Relaxed structures from a DFT study of an ordered alloy with Te on 1 of 8 N sites in AlN (P63mc); wurtzite structure, neutral Al8N7Te cell of symmetry P3m1, in tension along [0001]

They can include metastable forms, forms that only their symmetry keeps from distorting, and reference structures, such as a clean host or a free molecule. Many lattices were held, and may come from another functional.

The crystal with its guest (Al8N7Te), relaxed in r2SCAN with the lattice free:
{"group": "P3m1", "cell": {"a": 6.507, "c": 5.268}, "sites": [["Al", "1a", 0, 0, 0.1164], ["Al", "1b", "1/3", "2/3", 0.4982], ["Al", "3d", 0.0034, 0.5017, 0.9907], ["Al", "3d", 0.409, 0.2045, 0.4721], ["N", "1b", "1/3", "2/3", 0.121], ["N", "3d", 0.0108, 0.5054, 0.6243], ["N", "3d", 0.3451, 0.1726, 0.1171], ["Te", "1a", 0, 0, 0.6359]]}

The crystal with its guest (Al8N7Te, net moment 1 μB), relaxed in r2SCAN with the lattice free:
{"group": "P3m1", "cell": {"a": 6.503, "c": 5.264}, "sites": [["Al", "1a", 0, 0, 0.5015], ["Al", "1b", "1/3", "2/3", 0.8841], ["Al", "3d", 0.3301, 0.1651, 0.0095], ["Al", "3d", 0.5378, 0.0756, 0.5277], ["N", "1a", 0, 0, 0.8801], ["N", "3d", 0.3227, 0.1614, 0.3755], ["N", "3d", 0.5058, 0.0116, 0.8828], ["Te", "1b", "1/3", "2/3", 0.3634]]}

The crystal with its guest (Al8N7Te, net moment 1 μB), relaxed in r2SCAN with its tensile strain held at 1% and its other strains free:
{"group": "P3m1", "cell": {"a": 6.492, "c": 5.317}, "sites": [["Al", "1b", "1/3", "2/3", 0.8856], ["Al", "1c", "2/3", "1/3", 0.5012], ["Al", "3d", 0.1291, 0.2582, 0.5287], ["Al", "3d", 0.3365, 0.1683, 0.0102], ["N", "1c", "2/3", "1/3", 0.8797], ["N", "3d", 0.1609, 0.3218, 0.8819], ["N", "3d", 0.3435, 0.1717, 0.3747], ["Te", "1b", "1/3", "2/3", 0.3629]]}

The crystal with its guest (Al8N7Te, net moment 1 μB), relaxed in r2SCAN with its tensile strain held at 2.5% and its other strains free:
{"group": "P3m1", "cell": {"a": 6.476, "c": 5.396}, "sites": [["Al", "1a", 0, 0, 0.5007], ["Al", "1c", "2/3", "1/3", 0.8881], ["Al", "3d", 0.0744, 0.5372, 0.5299], ["Al", "3d", 0.1651, 0.3302, 0.011], ["N", "1a", 0, 0, 0.8794], ["N", "3d", 0.0114, 0.5057, 0.8807], ["N", "3d", 0.1619, 0.3238, 0.3737], ["Te", "1c", "2/3", "1/3", 0.362]]}

The crystal with its guest (Al8N7Te, net moment 1 μB), relaxed in r2SCAN with its tensile strain held at 5% and its other strains free:
{"group": "P3m1", "cell": {"a": 6.453, "c": 5.527}, "sites": [["Al", "1a", 0, 0, 0.5025], ["Al", "1c", "2/3", "1/3", 0.1073], ["Al", "3d", 0.0732, 0.5366, 0.4684], ["Al", "3d", 0.1652, 0.3303, 0.9886], ["N", "1a", 0, 0, 0.1193], ["N", "3d", 0.011, 0.5055, 0.1209], ["N", "3d", 0.1625, 0.325, 0.6273], ["Te", "1c", "2/3", "1/3", 0.6394]]}

The crystal with its guest (Al8N7Te, net moment 1 μB), relaxed in r2SCAN with its tensile strain held at 7.5% and its other strains free:
{"group": "P3m1", "cell": {"a": 6.434, "c": 5.659}, "sites": [["Al", "1b", "1/3", "2/3", 0.1021], ["Al", "1c", "2/3", "1/3", 0.5091], ["Al", "3d", 0.1307, 0.2614, 0.467], ["Al", "3d", 0.3364, 0.1682, 0.9889], ["N", "1c", "2/3", "1/3", 0.1147], ["N", "3d", 0.1613, 0.3226, 0.1223], ["N", "3d", 0.3403, 0.1702, 0.6275], ["Te", "1b", "1/3", "2/3", 0.6409]]}

The crystal with its guest (Al8N7Te, net moment 1 μB), relaxed in r2SCAN with its tensile strain held at 6.25% and its other strains free:
{"group": "P3m1", "cell": {"a": 6.443, "c": 5.593}, "sites": [["Al", "1b", "1/3", "2/3", 0.1046], ["Al", "1c", "2/3", "1/3", 0.5057], ["Al", "3d", 0.1304, 0.2607, 0.4677], ["Al", "3d", 0.3364, 0.1682, 0.9886], ["N", "1c", "2/3", "1/3", 0.117], ["N", "3d", 0.1612, 0.3224, 0.1217], ["N", "3d", 0.341, 0.1705, 0.6275], ["Te", "1b", "1/3", "2/3", 0.6402]]}

The crystal with its guest (Al8N7Te, net moment 1 μB), relaxed in r2SCAN with its tensile strain held at 9.38% and its other strains free:
{"group": "P3m1", "cell": {"a": 6.423, "c": 5.758}, "sites": [["Al", "1a", 0, 0, 0.5299], ["Al", "1c", "2/3", "1/3", 0.0983], ["Al", "3d", 0.0709, 0.5355, 0.4653], ["Al", "3d", 0.1653, 0.3307, 0.9895], ["N", "1a", 0, 0, 0.0975], ["N", "3d", 0.0104, 0.5052, 0.1231], ["N", "3d", 0.1645, 0.329, 0.6277], ["Te", "1c", "2/3", "1/3", 0.6418]]}

The crystal with its guest (Al8N7Te, net moment 1 μB), relaxed in r2SCAN with its tensile strain held at 8.75% and its other strains free:
{"group": "P3m1", "cell": {"a": 6.426, "c": 5.725}, "sites": [["Al", "1a", 0, 0, 0.5192], ["Al", "1c", "2/3", "1/3", 0.0996], ["Al", "3d", 0.0713, 0.5357, 0.4661], ["Al", "3d", 0.1652, 0.3304, 0.9891], ["N", "1a", 0, 0, 0.1065], ["N", "3d", 0.0106, 0.5053, 0.1228], ["N", "3d", 0.1639, 0.3277, 0.6277], ["Te", "1c", "2/3", "1/3", 0.6415]]}

The crystal with its guest (Al8N7Te, net moment 1 μB), relaxed in r2SCAN with its tensile strain held at 10% and its other strains free:
{"group": "P3m1", "cell": {"a": 6.451, "c": 5.79}, "sites": [["Al", "1b", "1/3", "2/3", 0.9055], ["Al", "1c", "2/3", "1/3", 0.3473], ["Al", "3d", 0.1305, 0.261, 0.5352], ["Al", "3d", 0.3235, 0.1617, 0.018], ["N", "1c", "2/3", "1/3", 0.0034], ["N", "3d", 0.1615, 0.3231, 0.8769], ["N", "3d", 0.3265, 0.1633, 0.3689], ["Te", "1b", "1/3", "2/3", 0.3627]]}

The crystal with its guest (Al8N7Te, net moment 1 μB), relaxed in r2SCAN with its tensile strain held at 12.5% and its other strains free:
{"group": "P3m1", "cell": {"a": 6.431, "c": 5.922}, "sites": [["Al", "1b", "1/3", "2/3", 0.0912], ["Al", "1c", "2/3", "1/3", 0.6556], ["Al", "3d", 0.1311, 0.2623, 0.4653], ["Al", "3d", 0.3229, 0.1615, 0.9814], ["N", "1c", "2/3", "1/3", 0.9912], ["N", "3d", 0.1616, 0.3232, 0.1231], ["N", "3d", 0.3253, 0.1627, 0.6325], ["Te", "1b", "1/3", "2/3", 0.639]]}

The crystal with its guest (Al8N7Te, net moment 1 μB), relaxed in r2SCAN with its tensile strain held at 15% and its other strains free:
{"group": "P3m1", "cell": {"a": 6.415, "c": 6.054}, "sites": [["Al", "1a", 0, 0, 0.0888], ["Al", "1b", "1/3", "2/3", 0.6578], ["Al", "3d", 0.4035, 0.2017, 0.467], ["Al", "3d", 0.5054, 0.0109, 0.9814], ["N", "1b", "1/3", "2/3", 0.9861], ["N", "3d", 0.3432, 0.1716, 0.1225], ["N", "3d", 0.5043, 0.0087, 0.6328], ["Te", "1a", 0, 0, 0.6403]]}

The crystal with its guest (Al8N7Te, net moment 1 μB), relaxed in r2SCAN with its tensile strain held at 17.5% and its other strains free:
{"group": "P3m1", "cell": {"a": 6.403, "c": 6.185}, "sites": [["Al", "1a", 0, 0, 0.6597], ["Al", "1c", "2/3", "1/3", 0.0865], ["Al", "3d", 0.0694, 0.5347, 0.4701], ["Al", "3d", 0.1723, 0.3446, 0.9825], ["N", "1a", 0, 0, 0.9813], ["N", "3d", 0.0095, 0.5048, 0.1202], ["N", "3d", 0.1712, 0.3423, 0.6324], ["Te", "1c", "2/3", "1/3", 0.641]]}

The crystal with its guest (Al8N7Te, net moment 1 μB), relaxed in r2SCAN with its tensile strain held at 22.5% and its other strains free:
{"group": "P3m1", "cell": {"a": 6.4, "c": 6.448}, "sites": [["Al", "1a", 0, 0, 0.6644], ["Al", "1c", "2/3", "1/3", 0.0772], ["Al", "3d", 0.07, 0.535, 0.4872], ["Al", "3d", 0.1723, 0.3446, 0.9885], ["N", "1a", 0, 0, 0.9739], ["N", "3d", 0.0074, 0.5037, 0.1033], ["N", "3d", 0.17, 0.3401, 0.6301], ["Te", "1c", "2/3", "1/3", 0.6408]]}

The crystal with its guest (Al8N7Te, net moment 1 μB), relaxed in r2SCAN with its tensile strain held at 21.25% and its other strains free:
{"group": "P3m1", "cell": {"a": 6.396, "c": 6.383}, "sites": [["Al", "1b", "1/3", "2/3", 0.9205], ["Al", "1c", "2/3", "1/3", 0.3372], ["Al", "3d", 0.132, 0.264, 0.5189], ["Al", "3d", 0.3221, 0.161, 0.0133], ["N", "1c", "2/3", "1/3", 0.0243], ["N", "3d", 0.1626, 0.3251, 0.89], ["N", "3d", 0.3257, 0.1629, 0.3695], ["Te", "1b", "1/3", "2/3", 0.3592]]}

The crystal with its guest (Al8N7Te, net moment 1 μB), relaxed in r2SCAN with its tensile strain held at 20.62% and its other strains free:
{"group": "P3m1", "cell": {"a": 6.396, "c": 6.349}, "sites": [["Al", "1a", 0, 0, 0.0811], ["Al", "1b", "1/3", "2/3", 0.6622], ["Al", "3d", 0.4027, 0.2014, 0.4788], ["Al", "3d", 0.5057, 0.0113, 0.9859], ["N", "1b", "1/3", "2/3", 0.9766], ["N", "3d", 0.3419, 0.1709, 0.1123], ["N", "3d", 0.504, 0.008, 0.6309], ["Te", "1a", 0, 0, 0.6407]]}

The crystal with its guest (Al8N7Te, net moment 1 μB), relaxed in r2SCAN with its tensile strain held at 20% and its other strains free:
{"group": "P3m1", "cell": {"a": 6.397, "c": 6.317}, "sites": [["Al", "1a", 0, 0, 0.3379], ["Al", "1c", "2/3", "1/3", 0.9173], ["Al", "3d", 0.0697, 0.5348, 0.523], ["Al", "3d", 0.1724, 0.3448, 0.0154], ["N", "1a", 0, 0, 0.0226], ["N", "3d", 0.0088, 0.5044, 0.8863], ["N", "3d", 0.1709, 0.3418, 0.3681], ["Te", "1c", "2/3", "1/3", 0.3596]]}

The crystal with its guest (Al8N7Te, net moment 1 μB), relaxed in r2SCAN with its tensile strain held at 19.58% and its other strains free:
{"group": "P3m1", "cell": {"a": 6.398, "c": 6.295}, "sites": [["Al", "1a", 0, 0, 0.3385], ["Al", "1c", "2/3", "1/3", 0.9165], ["Al", "3d", 0.0696, 0.5348, 0.5247], ["Al", "3d", 0.1724, 0.3448, 0.0157], ["N", "1a", 0, 0, 0.0221], ["N", "3d", 0.009, 0.5045, 0.8847], ["N", "3d", 0.1709, 0.3419, 0.3681], ["Te", "1c", "2/3", "1/3", 0.3594]]}

The crystal with its guest (Al8N7Te, net moment 1 μB), relaxed in r2SCAN with its tensile strain held at 19% and its other strains free:
{"group": "P3m1", "cell": {"a": 6.399, "c": 6.264}, "sites": [["Al", "1a", 0, 0, 0.3388], ["Al", "1c", "2/3", "1/3", 0.9159], ["Al", "3d", 0.0697, 0.5348, 0.5259], ["Al", "3d", 0.1724, 0.3447, 0.0164], ["N", "1a", 0, 0, 0.021], ["N", "3d", 0.0091, 0.5046, 0.8835], ["N", "3d", 0.171, 0.342, 0.3677], ["Te", "1c", "2/3", "1/3", 0.3597]]}

The crystal with its guest (Al8N7Te, net moment 1 μB), relaxed in r2SCAN with the lattice free:
{"group": "P3m1", "cell": {"a": 6.517, "c": 5.424}, "sites": [["Al", "1a", 0, 0, 0.1066], ["Al", "1b", "1/3", "2/3", 0.6427], ["Al", "3d", 0.4084, 0.2042, 0.466], ["Al", "3d", 0.5038, 0.0075, 0.9863], ["N", "1b", "1/3", "2/3", 0.0126], ["N", "3d", 0.3439, 0.172, 0.1182], ["N", "3d", 0.5014, 0.0028, 0.626], ["Te", "1a", 0, 0, 0.6326]]}

The crystal with its guest (Al8N7Te, net moment 0.9 μB), relaxed in PBEsol with the lattice free:
{"group": "P3m1", "cell": {"a": 6.513, "c": 5.274}, "sites": [["Al", "1b", "1/3", "2/3", 0.8806], ["Al", "1c", "2/3", "1/3", 0.5022], ["Al", "3d", 0.1291, 0.2581, 0.5282], ["Al", "3d", 0.3368, 0.1684, 0.0098], ["N", "1c", "2/3", "1/3", 0.8801], ["N", "3d", 0.1609, 0.3219, 0.8837], ["N", "3d", 0.3442, 0.1721, 0.3758], ["Te", "1b", "1/3", "2/3", 0.3606]]}

The crystal with its guest (Al8N7Te, net moment 0.9 μB), relaxed in PBEsol with its tensile strain held at 1% and its other strains free:
{"group": "P3m1", "cell": {"a": 6.501, "c": 5.326}, "sites": [["Al", "1a", 0, 0, 0.4979], ["Al", "1c", "2/3", "1/3", 0.1181], ["Al", "3d", 0.0747, 0.5373, 0.4708], ["Al", "3d", 0.1649, 0.3298, 0.9895], ["N", "1a", 0, 0, 0.1205], ["N", "3d", 0.0114, 0.5057, 0.1172], ["N", "3d", 0.1615, 0.323, 0.625], ["Te", "1c", "2/3", "1/3", 0.6402]]}

The crystal with its guest (Al8N7Te, net moment 0.9 μB), relaxed in PBEsol with its tensile strain held at 2.5% and its other strains free:
{"group": "P3m1", "cell": {"a": 6.484, "c": 5.406}, "sites": [["Al", "1b", "1/3", "2/3", 0.8842], ["Al", "1c", "2/3", "1/3", 0.5019], ["Al", "3d", 0.1297, 0.2594, 0.5305], ["Al", "3d", 0.3367, 0.1684, 0.0115], ["N", "1c", "2/3", "1/3", 0.879], ["N", "3d", 0.161, 0.3219, 0.8815], ["N", "3d", 0.343, 0.1715, 0.3739], ["Te", "1b", "1/3", "2/3", 0.359]]}

The crystal with its guest (Al8N7Te, net moment 0.9 μB), relaxed in PBEsol with its tensile strain held at 5% and its other strains free:
{"group": "P3m1", "cell": {"a": 6.46, "c": 5.537}, "sites": [["Al", "1a", 0, 0, 0.5004], ["Al", "1c", "2/3", "1/3", 0.1114], ["Al", "3d", 0.0727, 0.5363, 0.4677], ["Al", "3d", 0.165, 0.33, 0.9877], ["N", "1a", 0, 0, 0.1205], ["N", "3d", 0.0113, 0.5057, 0.1203], ["N", "3d", 0.1624, 0.3249, 0.6272], ["Te", "1c", "2/3", "1/3", 0.6427]]}

The crystal with its guest (Al8N7Te, net moment 0.9 μB), relaxed in PBEsol with its tensile strain held at 7.5% and its other strains free:
{"group": "P3m1", "cell": {"a": 6.439, "c": 5.669}, "sites": [["Al", "1b", "1/3", "2/3", 0.1065], ["Al", "1c", "2/3", "1/3", 0.5059], ["Al", "3d", 0.131, 0.2621, 0.4662], ["Al", "3d", 0.3368, 0.1684, 0.9879], ["N", "1c", "2/3", "1/3", 0.1172], ["N", "3d", 0.1611, 0.3221, 0.1219], ["N", "3d", 0.3403, 0.1702, 0.6275], ["Te", "1b", "1/3", "2/3", 0.6442]]}

The crystal with its guest (Al8N7Te, net moment 0.9 μB), relaxed in PBEsol with its tensile strain held at 10% and its other strains free:
{"group": "P3m1", "cell": {"a": 6.424, "c": 5.801}, "sites": [["Al", "1b", "1/3", "2/3", 0.8984], ["Al", "1c", "2/3", "1/3", 0.4703], ["Al", "3d", 0.1318, 0.2636, 0.536], ["Al", "3d", 0.3362, 0.1681, 0.0112], ["N", "1c", "2/3", "1/3", 0.9022], ["N", "3d", 0.1612, 0.3224, 0.8768], ["N", "3d", 0.3368, 0.1684, 0.3729], ["Te", "1b", "1/3", "2/3", 0.3543]]}

The crystal with its guest (Al8N7Te, net moment 0.9 μB), relaxed in PBEsol with its tensile strain held at 8.75% and its other strains free:
{"group": "P3m1", "cell": {"a": 6.431, "c": 5.735}, "sites": [["Al", "1a", 0, 0, 0.1042], ["Al", "1b", "1/3", "2/3", 0.5142], ["Al", "3d", 0.0033, 0.5016, 0.9881], ["Al", "3d", 0.4039, 0.2019, 0.4653], ["N", "1b", "1/3", "2/3", 0.1105], ["N", "3d", 0.0057, 0.5028, 0.6276], ["N", "3d", 0.3444, 0.1722, 0.1225], ["Te", "1a", 0, 0, 0.6449]]}

The crystal with its guest (Al8N7Te, net moment 0.9 μB), relaxed in PBEsol with its tensile strain held at 9.38% and its other strains free:
{"group": "P3m1", "cell": {"a": 6.426, "c": 5.768}, "sites": [["Al", "1b", "1/3", "2/3", 0.8969], ["Al", "1c", "2/3", "1/3", 0.4809], ["Al", "3d", 0.1316, 0.2631, 0.5352], ["Al", "3d", 0.3365, 0.1683, 0.0118], ["N", "1c", "2/3", "1/3", 0.8935], ["N", "3d", 0.1611, 0.3223, 0.8773], ["N", "3d", 0.3383, 0.1691, 0.3724], ["Te", "1b", "1/3", "2/3", 0.3548]]}

The crystal with its guest (Al8N7Te, net moment 0.9 μB), relaxed in PBEsol with its tensile strain held at 12.5% and its other strains free:
{"group": "P3m1", "cell": {"a": 6.439, "c": 5.933}, "sites": [["Al", "1a", 0, 0, 0.6537], ["Al", "1c", "2/3", "1/3", 0.095], ["Al", "3d", 0.0704, 0.5352, 0.4642], ["Al", "3d", 0.1721, 0.3442, 0.9805], ["N", "1a", 0, 0, 0.9906], ["N", "3d", 0.0106, 0.5053, 0.124], ["N", "3d", 0.171, 0.3419, 0.6323], ["Te", "1c", "2/3", "1/3", 0.6415]]}

The crystal with its guest (Al8N7Te, net moment 0.9 μB), relaxed in PBEsol with its tensile strain held at 15% and its other strains free:
{"group": "P3m1", "cell": {"a": 6.422, "c": 6.065}, "sites": [["Al", "1a", 0, 0, 0.6561], ["Al", "1c", "2/3", "1/3", 0.0923], ["Al", "3d", 0.0696, 0.5348, 0.4654], ["Al", "3d", 0.1724, 0.3447, 0.9803], ["N", "1a", 0, 0, 0.9854], ["N", "3d", 0.0106, 0.5053, 0.124], ["N", "3d", 0.1714, 0.3429, 0.6328], ["Te", "1c", "2/3", "1/3", 0.6426]]}

The crystal with its guest (Al8N7Te, net moment 0.9 μB), relaxed in PBEsol with its tensile strain held at 17.5% and its other strains free:
{"group": "P3m1", "cell": {"a": 6.407, "c": 6.197}, "sites": [["Al", "1a", 0, 0, 0.6578], ["Al", "1c", "2/3", "1/3", 0.0903], ["Al", "3d", 0.0687, 0.5344, 0.4677], ["Al", "3d", 0.1726, 0.3452, 0.9808], ["N", "1a", 0, 0, 0.9801], ["N", "3d", 0.0105, 0.5052, 0.1228], ["N", "3d", 0.1717, 0.3434, 0.6324], ["Te", "1c", "2/3", "1/3", 0.6442]]}

The crystal with its guest (Al8N7Te, net moment 0.8 μB), relaxed in PBEsol with its tensile strain held at 22.5% and its other strains free:
{"group": "P3m1", "cell": {"a": 6.391, "c": 6.46}, "sites": [["Al", "1a", 0, 0, 0.6598], ["Al", "1c", "2/3", "1/3", 0.0849], ["Al", "3d", 0.0665, 0.5333, 0.4794], ["Al", "3d", 0.1726, 0.3452, 0.987], ["N", "1a", 0, 0, 0.9713], ["N", "3d", 0.0091, 0.5045, 0.1124], ["N", "3d", 0.171, 0.342, 0.6273], ["Te", "1c", "2/3", "1/3", 0.6498]]}

The crystal with its guest (Al8N7Te, net moment 0.9 μB), relaxed in PBEsol with its tensile strain held at 21.25% and its other strains free:
{"group": "P3m1", "cell": {"a": 6.391, "c": 6.394}, "sites": [["Al", "1b", "1/3", "2/3", 0.9125], ["Al", "1c", "2/3", "1/3", 0.3408], ["Al", "3d", 0.1332, 0.2663, 0.5248], ["Al", "3d", 0.3212, 0.1606, 0.0152], ["N", "1c", "2/3", "1/3", 0.0271], ["N", "3d", 0.1618, 0.3236, 0.8837], ["N", "3d", 0.3239, 0.162, 0.371], ["Te", "1b", "1/3", "2/3", 0.3514]]}

The crystal with its guest (Al8N7Te, net moment 0.9 μB), relaxed in PBEsol with its tensile strain held at 20% and its other strains free:
{"group": "P3m1", "cell": {"a": 6.397, "c": 6.328}, "sites": [["Al", "1a", 0, 0, 0.0883], ["Al", "1b", "1/3", "2/3", 0.6594], ["Al", "3d", 0.4011, 0.2005, 0.4729], ["Al", "3d", 0.5061, 0.0121, 0.9828], ["N", "1b", "1/3", "2/3", 0.9754], ["N", "3d", 0.3433, 0.1716, 0.1179], ["N", "3d", 0.5049, 0.0098, 0.6312], ["Te", "1a", 0, 0, 0.6464]]}

The crystal with its guest (Al8N7Te, net moment 1 μB), relaxed in RPBE with the lattice free:
{"group": "P3m1", "cell": {"a": 6.591, "c": 5.337}, "sites": [["Al", "1a", 0, 0, 0.1168], ["Al", "1b", "1/3", "2/3", 0.4984], ["Al", "3d", 0.0033, 0.5017, 0.9904], ["Al", "3d", 0.4088, 0.2044, 0.472], ["N", "1b", "1/3", "2/3", 0.1199], ["N", "3d", 0.0106, 0.5053, 0.6246], ["N", "3d", 0.3447, 0.1724, 0.117], ["Te", "1a", 0, 0, 0.6369]]}

The crystal with its guest (Al8N7Te, net moment 1 μB), relaxed in RPBE with its tensile strain held at 1% and its other strains free:
{"group": "P3m1", "cell": {"a": 6.58, "c": 5.39}, "sites": [["Al", "1b", "1/3", "2/3", 0.8846], ["Al", "1c", "2/3", "1/3", 0.5013], ["Al", "3d", 0.1292, 0.2584, 0.5289], ["Al", "3d", 0.3367, 0.1683, 0.0102], ["N", "1c", "2/3", "1/3", 0.8797], ["N", "3d", 0.161, 0.322, 0.8822], ["N", "3d", 0.3435, 0.1717, 0.3747], ["Te", "1b", "1/3", "2/3", 0.3624]]}

The crystal with its guest (Al8N7Te, net moment 1 μB), relaxed in RPBE with its tensile strain held at 2.5% and its other strains free:
{"group": "P3m1", "cell": {"a": 6.565, "c": 5.47}, "sites": [["Al", "1a", 0, 0, 0.4992], ["Al", "1c", "2/3", "1/3", 0.1129], ["Al", "3d", 0.0743, 0.5371, 0.4699], ["Al", "3d", 0.165, 0.3301, 0.989], ["N", "1a", 0, 0, 0.1205], ["N", "3d", 0.0112, 0.5056, 0.1191], ["N", "3d", 0.1619, 0.3238, 0.6263], ["Te", "1c", "2/3", "1/3", 0.6385]]}

The crystal with its guest (Al8N7Te, net moment 1 μB), relaxed in RPBE with its tensile strain held at 5% and its other strains free:
{"group": "P3m1", "cell": {"a": 6.542, "c": 5.604}, "sites": [["Al", "1a", 0, 0, 0.5025], ["Al", "1c", "2/3", "1/3", 0.1084], ["Al", "3d", 0.073, 0.5365, 0.4682], ["Al", "3d", 0.165, 0.33, 0.9887], ["N", "1a", 0, 0, 0.1191], ["N", "3d", 0.0109, 0.5055, 0.1206], ["N", "3d", 0.1625, 0.325, 0.6271], ["Te", "1c", "2/3", "1/3", 0.6399]]}

The crystal with its guest (Al8N7Te, net moment 0.9 μB), relaxed in RPBE with its tensile strain held at 7.5% and its other strains free:
{"group": "P3m1", "cell": {"a": 6.523, "c": 5.737}, "sites": [["Al", "1a", 0, 0, 0.5115], ["Al", "1c", "2/3", "1/3", 0.1036], ["Al", "3d", 0.0717, 0.5358, 0.4667], ["Al", "3d", 0.1649, 0.3299, 0.9894], ["N", "1a", 0, 0, 0.1129], ["N", "3d", 0.0107, 0.5053, 0.1219], ["N", "3d", 0.1633, 0.3266, 0.6269], ["Te", "1c", "2/3", "1/3", 0.6411]]}

The crystal with its guest (Al8N7Te, net moment 1 μB), relaxed in RPBE with its tensile strain held at 6.25% and its other strains free:
{"group": "P3m1", "cell": {"a": 6.532, "c": 5.67}, "sites": [["Al", "1b", "1/3", "2/3", 0.894], ["Al", "1c", "2/3", "1/3", 0.493], ["Al", "3d", 0.1305, 0.261, 0.5326], ["Al", "3d", 0.3367, 0.1684, 0.0111], ["N", "1c", "2/3", "1/3", 0.8839], ["N", "3d", 0.1613, 0.3225, 0.8786], ["N", "3d", 0.3408, 0.1704, 0.3729], ["Te", "1b", "1/3", "2/3", 0.3596]]}

The crystal with its guest (Al8N7Te, net moment 0.9 μB), relaxed in RPBE with its tensile strain held at 8.75% and its other strains free:
{"group": "P3m1", "cell": {"a": 6.515, "c": 5.804}, "sites": [["Al", "1a", 0, 0, 0.1012], ["Al", "1b", "1/3", "2/3", 0.5297], ["Al", "3d", 0.0032, 0.5016, 0.9893], ["Al", "3d", 0.4043, 0.2021, 0.4653], ["N", "1b", "1/3", "2/3", 0.0982], ["N", "3d", 0.0044, 0.5022, 0.6275], ["N", "3d", 0.3438, 0.1719, 0.1224], ["Te", "1a", 0, 0, 0.6415]]}

The crystal with its guest (Al8N7Te, net moment 0.9 μB), relaxed in RPBE with its tensile strain held at 8.12% and its other strains free:
{"group": "P3m1", "cell": {"a": 6.519, "c": 5.77}, "sites": [["Al", "1b", "1/3", "2/3", 0.1024], ["Al", "1c", "2/3", "1/3", 0.5195], ["Al", "3d", 0.131, 0.262, 0.4661], ["Al", "3d", 0.3367, 0.1683, 0.9894], ["N", "1c", "2/3", "1/3", 0.1064], ["N", "3d", 0.1614, 0.3228, 0.1222], ["N", "3d", 0.339, 0.1695, 0.6271], ["Te", "1b", "1/3", "2/3", 0.6413]]}

The crystal with its guest (Al8N7Te, net moment 1 μB), relaxed in RPBE with its tensile strain held at 9.06% and its other strains free:
{"group": "P3m1", "cell": {"a": 6.548, "c": 5.82}, "sites": [["Al", "1b", "1/3", "2/3", 0.0974], ["Al", "1c", "2/3", "1/3", 0.6523], ["Al", "3d", 0.1304, 0.2609, 0.4649], ["Al", "3d", 0.3236, 0.1618, 0.9821], ["N", "1c", "2/3", "1/3", 0.9975], ["N", "3d", 0.1615, 0.3231, 0.1224], ["N", "3d", 0.327, 0.1635, 0.6307], ["Te", "1b", "1/3", "2/3", 0.6365]]}

The crystal with its guest (Al8N7Te, net moment 1 μB), relaxed in RPBE with its tensile strain held at 11.56% and its other strains free:
{"group": "P3m1", "cell": {"a": 6.529, "c": 5.954}, "sites": [["Al", "1a", 0, 0, 0.6548], ["Al", "1c", "2/3", "1/3", 0.0937], ["Al", "3d", 0.0716, 0.5358, 0.4656], ["Al", "3d", 0.1718, 0.3437, 0.9813], ["N", "1a", 0, 0, 0.9926], ["N", "3d", 0.0101, 0.5051, 0.1233], ["N", "3d", 0.1704, 0.3408, 0.6318], ["Te", "1c", "2/3", "1/3", 0.6369]]}

The crystal with its guest (Al8N7Te, net moment 1 μB), relaxed in RPBE with its tensile strain held at 14.06% and its other strains free:
{"group": "P3m1", "cell": {"a": 6.511, "c": 6.087}, "sites": [["Al", "1b", "1/3", "2/3", 0.9086], ["Al", "1c", "2/3", "1/3", 0.343], ["Al", "3d", 0.1313, 0.2626, 0.5331], ["Al", "3d", 0.3224, 0.1612, 0.0188], ["N", "1c", "2/3", "1/3", 0.0128], ["N", "3d", 0.1617, 0.3233, 0.877], ["N", "3d", 0.3251, 0.1626, 0.3678], ["Te", "1b", "1/3", "2/3", 0.3616]]}

The crystal with its guest (Al8N7Te, net moment 0.9 μB), relaxed in RPBE with its tensile strain held at 16.56% and its other strains free:
{"group": "P3m1", "cell": {"a": 6.496, "c": 6.221}, "sites": [["Al", "1a", 0, 0, 0.0892], ["Al", "1b", "1/3", "2/3", 0.6589], ["Al", "3d", 0.4035, 0.2017, 0.4696], ["Al", "3d", 0.5057, 0.0113, 0.9819], ["N", "1b", "1/3", "2/3", 0.9819], ["N", "3d", 0.3431, 0.1715, 0.1214], ["N", "3d", 0.5043, 0.0087, 0.6319], ["Te", "1a", 0, 0, 0.6393]]}

The crystal with its guest (Al8N7Te, net moment 0.9 μB), relaxed in RPBE with its tensile strain held at 21.56% and its other strains free:
{"group": "P3m1", "cell": {"a": 6.487, "c": 6.487}, "sites": [["Al", "1a", 0, 0, 0.6625], ["Al", "1c", "2/3", "1/3", 0.0807], ["Al", "3d", 0.0697, 0.5348, 0.4847], ["Al", "3d", 0.1724, 0.3449, 0.9881], ["N", "1a", 0, 0, 0.9746], ["N", "3d", 0.0079, 0.5039, 0.1067], ["N", "3d", 0.1701, 0.3401, 0.629], ["Te", "1c", "2/3", "1/3", 0.6408]]}

The crystal with its guest (Al8N7Te, net moment 0.9 μB), relaxed in RPBE with its tensile strain held at 20.31% and its other strains free:
{"group": "P3m1", "cell": {"a": 6.486, "c": 6.421}, "sites": [["Al", "1a", 0, 0, 0.6614], ["Al", "1c", "2/3", "1/3", 0.0841], ["Al", "3d", 0.0695, 0.5347, 0.4793], ["Al", "3d", 0.1725, 0.3449, 0.986], ["N", "1a", 0, 0, 0.9762], ["N", "3d", 0.0086, 0.5043, 0.1121], ["N", "3d", 0.1705, 0.341, 0.6298], ["Te", "1c", "2/3", "1/3", 0.6407]]}

The crystal with its guest (Al8N7Te, net moment 0.9 μB), relaxed in RPBE with its tensile strain held at 19.06% and its other strains free:
{"group": "P3m1", "cell": {"a": 6.488, "c": 6.354}, "sites": [["Al", "1b", "1/3", "2/3", 0.9138], ["Al", "1c", "2/3", "1/3", 0.3391], ["Al", "3d", 0.1318, 0.2636, 0.5242], ["Al", "3d", 0.3216, 0.1608, 0.0162], ["N", "1c", "2/3", "1/3", 0.0223], ["N", "3d", 0.1621, 0.3242, 0.8847], ["N", "3d", 0.325, 0.1625, 0.3685], ["Te", "1b", "1/3", "2/3", 0.3602]]}

The crystal with its guest (Al8N7Te, net moment 0.9 μB), relaxed in RPBE with its tensile strain held at 18.36% and its other strains free:
{"group": "P3m1", "cell": {"a": 6.49, "c": 6.317}, "sites": [["Al", "1a", 0, 0, 0.3397], ["Al", "1c", "2/3", "1/3", 0.9126], ["Al", "3d", 0.0697, 0.5348, 0.5263], ["Al", "3d", 0.1725, 0.3449, 0.0166], ["N", "1a", 0, 0, 0.021], ["N", "3d", 0.0093, 0.5047, 0.8826], ["N", "3d", 0.1708, 0.3417, 0.3687], ["Te", "1c", "2/3", "1/3", 0.36]]}
